[DFT-HSE06] WMo4S4Se6, Br at the Se position (Br(Se)) (site 1 of 6) in a sheet, 1 in 12: calculated widest DOS gap near the Fermi level EF = 1.348 eV, calculated gap between the highest occupied and lowest unoccupied levels = 0.000 eV
[r2SCAN+D3(BJ)] HfZrGe2O8 [Pm]: calculated widest DOS gap near the Fermi level EF = 2.773 eV, calculated gap between the highest occupied and lowest unoccupied levels = 2.773 eV
[DFT-HSE06] MgCdZn4S6 [P3m1, no. 156], neutral vacant S site (Vac(S)) (site 1 of 6), 36-atom cell: calculated widest DOS gap near the Fermi level EF = 2.345 eV, calculated gap between the highest occupied and lowest unoccupied levels = 2.345 eV
[DFT-HSE06] ordered AlP0.5Sb0.5 [Cm, no. 8], Ge at the Al position (Ge(Al)) (site 6 of 6), 1 in 18: calculated widest DOS gap near the Fermi level EF = 1.123 eV, calculated gap between the highest occupied and lowest unoccupied levels = 0.000 eV
[DFT-HSE06] Ca2B2SiO7 [P-421m], Cl substituting for O (next to 2 B), 1 in 28: calculated widest DOS gap near the Fermi level EF = 6.819 eV, calculated gap between the highest occupied and lowest unoccupied levels = 0.000 eV
[TASK] calcium metagermanate perovskite [Pnma, no. 62], Zn at the Ca position (Zn(Ca)), 25% Zn: calculated widest DOS gap near the Fermi level EF = 3.604 eV, calculated gap between the highest occupied and lowest unoccupied levels = 3.604 eV
[r2SCAN50] ordered InCl0.25I0.75 [Cmmm, no. 65], neutral I on the Cl site (I(Cl)), 32-atom cell (remark: doubtful: the cell's symmetry or starting geometry may have kept it from a lower structure): calculated widest DOS gap near the Fermi level EF = 3.331 eV, calculated gap between the highest occupied and lowest unoccupied levels = 3.331 eV
[DFT-HSE06] RbNa2H3 [Immm, no. 71], neutral Li interstitial (Li(i)), 30-atom cell: calculated widest DOS gap near the Fermi level EF = 3.858 eV, calculated gap between the highest occupied and lowest unoccupied levels = 0.000 eV